Computed values

VTiO4 (Cmmm, #65), (100)-plane biaxial strain: +2.4%, cell clamped out of plane by DFT (LDA) -> magnetic moment per atom 0.17 Bohr magnetons per atom